Calculated properties

monoclinic (NO<sub>2</sub>)AsF<sub>6</sub> in C2/m, No. 12; r2SCAN+rVV10; mean electron effective mass 28.00 m_e
trigonal CeNdGeCl<sub>2</sub> in P3m1, No. 156; r2SCAN+rVV10; mean electron effective mass 0.37 m_e
monoclinic C<sub>6</sub>H<sub>5</sub>ClN<sub>2</sub>O in P2<sub>1</sub>/c, No. 14; r2SCAN+rVV10; mean electron effective mass 12.00 m_e
Cu₃ErO₈Pb₂Sr₂ in No. 123; r²SCAN; mean electron effective mass 0.95 m_e
hexagonal Na<sub>3</sub>Sr<sub>3</sub>AlAs<sub>4</sub> in P6<sub>3</sub>mc, No. 186; r2SCAN+rVV10; mean electron effective mass 0.26 m_e
cubic NbPtGa in F-43m, No. 216; r²SCAN; mean electron effective mass 0.19 m_e
MgGa2O4 in Cm; r²SCAN; mean electron effective mass 0.30 m_e
orthorhombic RbCaI<sub>3</sub> in Cmcm, No. 63; r2SCAN+rVV10; mean electron effective mass 0.67 m_e